LAK on r²SCAN geometries predicts that an In atom (bonded to 6 O; 2.59 Å from the defect) at interstitial H (charge +1; as a hydroxyl; nearest metals Ga at 2.3 Å, In at 2.6 Å, Ga at 2.6 Å, Zn at 2.7 Å and Ga at 2.9 Å) in amorphous InGaZnO4 (remark: such values missed their lab check, which had only other elements; a learned potential made the glass) has a ¹¹⁵In quadrupolar coupling constant C_Q of 171 MHz.
LAK on r²SCAN geometries gives an O atom (bonded to 2 In, 1 Ga and 1 Zn; 3.77 Å from the defect) at an O vacancy (charge 0; the missing O was bonded to 1 In and 2 Ga; nearest metals Ga at 1.2 Å, In at 1.9 Å, Ga at 2.1 Å, Ga at 3.3 Å and Zn at 3.4 Å) in a-InGaZnO (In:Ga:Zn = 2:1:2) (remark: such values missed their lab check; a learned potential made the glass; it may ionize in a larger cell) a ¹⁷O QCC (C_Q) of 3.37 MHz.